DFT results

Cs2PoAt6 (Fm-3m)
functional: r2SCAN+D3(BJ)
remark: doubtful: it includes the strain energy of another functional's geometry
formation energy: -1.11 eV per atom

HgAs2 (P-3m1), (10-11) facet, 13.9 Å film
functional: hybrid DFT (HSE06)
remark: doubtful: it includes the strain energy of another functional's geometry
surface energy: 0.31 J/m²

Sn3Br2I4 (P-3m1), Li_i⁰, 36-atom cell, from the pure elements
functional: MACE-MPA-0 (machine-learned potential)
remark: doubtful: it includes the strain energy of another functional's geometry
formation energy: -1.22 eV

Ti3Mo13 (Amm2)
functional: HSE12s
density of states within about 0.4 eV of the Fermi level: 0.556 states/eV per atom

Mg4Nb4FeRu3Ni4 (P-43m)
functional: DFT (r2SCAN)
volume: 14.3 Å³ per atom

Ru2Al3 (I4/mmm), Cr_Al (next to 6 Al and 8 Ru), 1 in 15
functional: DFT (r2SCAN)
remark: doubtful: it includes the strain energy of another functional's geometry
substitution energy: 1.63 eV

FeCo2Ga (Fm-3m), Pt substituting for Ga, 1 in 8
functional: r2SCAN+rVV10
substitution energy: 0.92 eV

YScPd4Sn2 (R-3m), Al_Sn, 1 in 8
functional: DFT (r2SCAN)
remark: doubtful
substitution energy: -0.31 eV

C11b molybdenum digermanide, Mn_Ge, 25% Mn
functional: HSEsol
density of states within about 0.4 eV of the Fermi level: 0.403 states/eV per atom
spin polarisation near the Fermi level: 52.79 %
net spin moment of the cell: 3.208 μB
largest spin moment on one atom: 4.075 μB

gold (Au) (C2/m), (110) facet, 9.9 Å film
functional: vdW-DF-cx
density of states within about 0.4 eV of the Fermi level: 0.294 states/eV per atom

MnGaAl (Amm2)
functional: DFT-PBEsol
lattice constant a: 4.206 Å
lattice constant b: 5.227 Å
lattice constant c: 8.406 Å
density: 5.450 g/cm³
mean distance to the nearest neighbour: 2.471 Å
mean distance from Al to its 10 nearest neighbours: 2.697 Å

MnCo3Ga4 (P4/mmm)
functional: PET-OMat-S (machine-learned potential)
remark: without LO-TO splitting
highest zone-center phonon frequency: 248 cm⁻¹

MoNiAu2 (P4mm), Mo_Ni⁰, 32-atom cell, from the pure elements
functional: hybrid DFT (HSE06)
remark: doubtful: it includes the strain energy of another functional's geometry
formation energy: 0.01 eV

Ag2ZnSiTe4 (I-42m)
functional: hybrid DFT (HSE06)
theoretical widest gap near the Fermi level: 0.988 eV
theoretical gap between filled and empty levels: 0.988 eV

VCoSi (Pnma), (001) facet, 13.5 Å film
functional: DFT (r2SCAN)
work function: 4.32 eV

LaLu3Ni4Sn2 (Amm2)
functional: DFT (r2SCAN)
density of states within about 0.4 eV of the Fermi level: 0.580 states/eV per atom
energy of mixing from La2Ni2Sn and Lu2Ni2Sn in the P4/mbm structure: 20.75 meV/atom